Calculated properties

crystal & symmetry & case & method & remark & ΔE$_{sub}$ [eV] \\
\hline
CdGa2O4 & Ama2 & N substituting for O (site 1 of 3), 1 in 24 & r2SCAN & - & 4.84 \\
cubic Mg$_{2}$AuAg & Fm-3m & point defect Cd$_{\mathrm{Mg}}$, on 1 of 16 sublattice sites & r2SCAN+SOC & doubtful: it includes the strain energy of another functional's geometry & 0.52 \\